Computed values

monoclinic HfTiC (C2/m, no. 12) by r²SCAN => formation energy -0.70 eV per atom
monoclinic CuIn31Te16S32 (Cm, no. 8) by r2SCAN+rVV10 => formation energy -0.59 eV per atom